Calculated properties

rev-vdW-DF2 run on reaction Ru(tmm)(CO)3* → Ru(CO)3* + tmm* on Ru(0001) precovered with 3.1 tmm per nm², 1.59 nm² cell, tmm: trimethylenemethane (remark: this method missed its lab check on clean surfaces' barriers; only an estimate, as no saddle converged; it binds differently on the clean surface; the clean surface's value is doubtful) finished: E_TS(covered) − E_TS(clean), both relative to the gas phase = 4.73 eV
optB88-vdW//rev-vdW-DF2 run on the reaction Rh(CH2CHCH2)3* + O* → Rh(CH2CHCH2)2(CH2CHCH)* + OH* on Rh(111) precovered with 5.1 O per nm², 1.57 nm² cell (remark: the same calculation in rev-vdW-DF2 missed its lab check on clean surfaces' barriers; the clean surface's cell may differ in width) finished: E_TS(covered) − E_TS(clean), both relative to the gas phase = 0.35 eV
rev-vdW-DF2 run on MoOCl4* dissociation to MoCl4* + O* on B/Mo(110) with 23.2 B atoms/nm², periodic surface cell of 1.12 square nanometres (remark: this method missed its lab check on clean surfaces' barriers; an earlier saddle may be higher; it binds differently on the clean surface) finished: E_TS(covered) − E_TS(clean), both relative to the gas phase = 4.92 eV
RPBE//rev-vdW-DF2 run on splitting of an adsorbed H2 molecule into 2 H adatoms on Si-precovered Ir(111), Si coverage 16.5 nm⁻², periodic surface cell of 1.03 square nanometres (remark: the layer has a lower arrangement that the search missed; the layer is metastable; the clean surface's value is doubtful; it binds differently on the clean surface) finished: E_TS(covered) − E_TS(clean), both relative to the gas phase = 0.58 eV
RPBE//rev-vdW-DF2 run on reaction Mo(N(CH3)2)4* → Mo(CH3NCH2)(N(CH3)2)3* + H* on Si-terminated tetragonal MoSi2(112) precovered with 15.7 Si per nm², periodic surface cell of 1.65 square nanometres (remark: the barrier may be too high, as the path starts above the reactants' lowest state; the layer rearranges into a lower form than its reference; the search may have missed a lower arrangement of the layer; the layer is metastable; the clean surface's value is doubtful; it binds differently on the clean surface) finished: E_TS(covered) − E_TS(clean), both relative to the gas phase = -0.62 eV
optB88-vdW//rev-vdW-DF2 run on reaction Ni(iPr-amd)2* → Ni(CH3CH(CH2)NC(CH3)NCH(CH3)CH3)(iPr-amd)* + H* on Al/Ni-terminated NiAl(110) precovered with 12.2 Al per nm², 1.64 nm² cell, iPr-amd: N,N'-diisopropylacetamidinate (remark: the same calculation in rev-vdW-DF2 missed its lab check on clean surfaces' barriers; the surface itself rearranges; the clean surface was searched harder than the layer; it binds differently on the clean surface) finished: E_TS(covered) − E_TS(clean), both relative to the gas phase = -1.27 eV
r2SCAN+rVV10//rev-vdW-DF2 run on the reaction Ti(N(CH3)2)4* → Ti(N(CH3)2)3* + N(CH3)2* on Si-terminated C54-TiSi2(111) precovered with 8.8 Cl per nm², 1.82 nm² cell (remark: the same calculation in rev-vdW-DF2 missed its lab check on clean surfaces' barriers; the surface itself rearranges; the layer rearranges into a higher form than its reference, and a lower one may exist; may include a further rebuilding of the surface; the clean surface was searched harder than the layer; only an estimate, as no saddle converged; it binds differently on the clean surface) finished: E_TS(covered) − E_TS(clean), both relative to the gas phase = 1.18 eV
rev-vdW-DF2 run on reaction Al(acac)* → Al* + acac* on Al-terminated θ-CuAl2(001) precovered with 10.9 O per nm², 1.46 nm² cell, acac: acetylacetonate (remark: this method missed its lab check on clean surfaces' barriers; the layer has a lower arrangement that the search missed; the saddle has no imaginary mode on a rigid slab; the surface itself rearranges; counts from the reactant's rearranged layer; the top may be too high, as its layer is in a higher form than the reactant's; may include a further rebuilding of the surface; the barrier may be too low, as DFT didn't follow the whole path) finished: E_TS(covered) − E_TS(clean), both relative to the gas phase = 0.80 eV